DFT results

At the HSE06 hybrid DFT level, ZnCo<sub>2</sub>Ga (Fm-3m) shows a density of states within about 0.2 eV of the Fermi energy of 0.282 states/eV per atom and a Fermi-surface average of v<sub>F</sub> of 7.349 10⁵ m/s.
At the HSE06 hybrid DFT level, SrNiCuZn (R3m) shows a formation energy per atom of -0.15 eV/atom.